Formula; Symmetry; Functional; Average volume per atom [Å³ per atom]
RbPbSb; Imm2; r2SCAN+rVV10; 37.5
Pt3Rb2Te4; Fmmm; r2SCAN+rVV10; 31.0
Ni2Ca2H3; R-3m; DFT (r2SCAN); 12.0
Al2Pd2Ba; I4/mmm; DFT (r2SCAN); 22.6